Simulation summary

We ran DFT (PBEsol) on monoclinic ordered NiGe0.125Si0.875 [No. 8] (-1% biaxial strain parallel to (001)) and found that its first-shell Ni bond distance (max.) is 2.738 angstrom and its strain perpendicular to the (001) plane is 0.860 %.
When NiAl [C2/m] (-1% biaxial strain in the (010) plane) is calculated with r2SCAN meta-GGA, the first-shell Ni bond distance (max.) is 2.728 angstrom and the strain perpendicular to the (010) plane is 0.953 %.
We ran DFT (PBE) on monoclinic AlCuNi [No. 8] (+2.4% [001] uniaxial strain) and found that its first-shell Ni bond distance (max.) is 2.775 angstrom and its mean lateral strain ε_lat is -0.935 %.
We ran DFT-LDA on monoclinic NiPd4Pt3Si8 [No. 6] (12 GPa) and found that its first-shell Ni bond distance (max.) is 2.415 angstrom and its relative volume change is -5.364 %.
When orthorhombic AlNiTi [No. 38] (+2% [010] uniaxial strain) is calculated with DFT-LDA, the first-shell Ni bond distance (max.) is 2.847 angstrom and the mean lateral strain ε_lat is -0.427 %.
We ran DFT (PBEsol) on monoclinic PdNiGeSi [No. 6] (-2% biaxial strain parallel to (100)) and found that its first-shell Ni bond distance (max.) is 2.935 angstrom and its strain perpendicular to the (100) plane is 2.407 %.
We ran DFT (PBEsol) on orthorhombic Bi4Ga4CdNi [No. 21] and found that its first-shell Ni bond distance (max.) is 2.758 angstrom.
When Ni2GeSi [Pmn21] is calculated with DFT (PBEsol), the first-shell Ni bond distance (max.) is 2.826 angstrom.
We ran DFT (PBEsol) on Fe2PtNi5 [Pmm2] and found that its first-shell Ni bond distance (max.) is 2.577 angstrom.
When MnP-type nickel monosilicide [No. 62] is calculated with r2SCAN meta-GGA, the first-shell Ni bond distance (max.) is 2.685 angstrom.
When orthorhombic Ni3Ru5 [No. 25] (-2.4% biaxial strain parallel to (001)) is calculated with DFT (PBEsol), the first-shell Ni bond distance (max.) is 2.679 angstrom and the strain perpendicular to the (001) plane is 2.220 %.
We ran DFT (PBE) on PtNiSi2 [Pmn21] (+1.5% uniaxial strain along [010]) and found that its first-shell Ni bond distance (max.) is 2.854 angstrom and its mean lateral strain ε_lat is -0.537 %.